Computed values

GGA-PBEsol predicts that tetragonal Mo<sub>2</sub>Ru in #139 (lattice fixed to that of Ta<sub>2</sub>Ru) has a density of states within about 0.2 eV of the Fermi level of 1.336 states/eV per atom and a mean Fermi velocity of 3.852 10⁵ m/s.
GGA-PBEsol predicts that Ti5HfCN5 in P3m1 has an energy of formation of -1.74 eV per atom.
LDA (VWN) gives yuanjiangite (AuSn) a density of states within about 0.2 eV of the Fermi level of 0.329 states/eV per atom and a mean Fermi velocity of 11.39 10⁵ m/s.
r²SCAN predicts that rhombohedral Hf<sub>2</sub>AlC in #160 has a density of 9.926 g/cm³, a mean distance to the nearest neighbour of 2.443 Å, a lattice constant a of 3.254 Å, a lattice constant c of 21.67 Å and a mean distance from the Al site to its 13 nearest neighbours of 3.174 Å. In the lab, Hf2AlC (P63/mmc) shows a density of 9.94 g/cm³ (theoretical density from lattice parameters).